Crystal  Symmetry  Case  Theory  Distance from lithium to the furthest atom in its first coordination sphere [Å]  (001) out-of-plane strain [%]
Li2ThSnSe4  P2/m, No. 10  (001) in-plane biaxial strain of -3%  r2SCAN  2.907  1.861